First-principles data

compound  symmetry  case  theory  remark  ⁷³Ge Fermi contact hyperfine interaction [MHz]  anisotropic ⁷³Ge hyperfine coupling constant b (A∥ = a + 2b) [MHz]
Ge  -  Fe interstitial (Fe_i), at the measured lattice, charge +1, spin 3/2, about C3v symmetry, nucleus: Ge with 4 Ge at 2.43 to 2.44 Å, 4.99 Å from the atom with the most spin  DD-PBE0 on HSE06 geometries  the isotropic part lacks core polarization  -1.81  -0.57
zinc-blende SiGe  F-43m  Re on Si's site, an ordered alloy, charge 0, spin 1/2, about D2d symmetry, nucleus: Ge with 3 Si at 2.41 Å and 1 Re at 2.42 Å, 2.42 Å from the atom with the most spin, mean of 4 alike  HSE06  the isotropic part lacks core polarization  16.8  1.02
rutile GeO2  P42/mnm  Fe on Ge's site, charge -1, spin 5/2, about D2h symmetry, nucleus: Ge with 6 O at 1.84 to 1.93 Å, 2.87 Å from the atom with the most spin, mean of 2 alike  DD-PBE0 on HSE06 geometries  the isotropic part lacks core polarization  -0.77  -0.12